* hexagonal GaN, substitutional boron on the gallium site neighboring substitutional zinc on the gallium site, charge 0, spin 1/2, about C1 symmetry, nucleus: Zn with 4 N at 2.01 to 2.14 Å, part of the defect, 3.83 Å from the atom with the most spin: PBEsol on HSE06 geometries (remark: the isotropic part lacks core polarization) isotropic hyperfine coupling constant of ⁶⁷Zn -2.17 MHz, ⁶⁷Zn dipolar hyperfine coupling T (A∥ = a_iso + 2T) 0.56 MHz